Calculated properties

one-shot HSE06 on r2SCAN+rVV10 orbitals and geometries gives a free-standing (111) film of 5 cation layers cut from cubic (Fm-3m) HfO2 (with 1 HF taken up on each face per 44 Å² cell) (remark: not checked against measurements; the film left that phase as it relaxed, and what it became depends on the search; the bare film was held to its symmetry) a [E(slab + n HF) − E(bare slab) − n E(HF)]/n of -2.544 eV.
r2SCAN+rVV10 gives an unsupported (001) nanosheet comprising 3 cationic layers of orthorhombic Pca21-Hf₀.₅Zr₀.₅O₂ (polar direction c, Hf/Zr/Hf/Zr plane sequence, per 26 Å² cell the positive face gains 1 F⁻ and the negative face has as many O replaced with F) (remark: not checked against measurements; the bare film is only metastable) an energy change relative to the clean slab per surface charge pair added, with HF uptake and H₂O release (negative if favourable) of -4.259 eV and a change in ionization potential relative to the bare film (from the bulk VBM, averaged over both surfaces) of -0.01 eV.